First-principles data

| compound | symmetry | system | theory | remark | result |
|---|---|---|---|---|---|
| YZr4N4 | I4/m | - | WC | doubtful: it includes the strain energy of another functional's geometry | ΔH$_f$ -1.9 eV per atom |
| Ta2MoN3 | P-6m2 | neutral Mo vacancy, 24-atom cell, from the pure elements | revTPSS | doubtful: it includes the strain energy of another functional's geometry | energy of formation 0.9 eV |